Computed values

Q: What does r2SCAN-D4//PBE0-D3(BJ) give for the gas-phase reaction GeCl(OH)3 → GeCl(OH)2 + OH (remark: not checked against measurements)?
A: The bond dissociation enthalpy (BDE) at 298 K is 404.0 kJ mol⁻¹.

Q: What does PBE0-D3(BJ) give for the gas-phase reaction Bi(iBu)3 → Bi(iBu)2 + iBu (remark: not checked against measurements)?
A: The bond dissociation enthalpy (BDE) at 298 K is 199.1 kJ mol⁻¹ and the reaction entropy change at 298 K, 1 bar is 203 J/(mol K).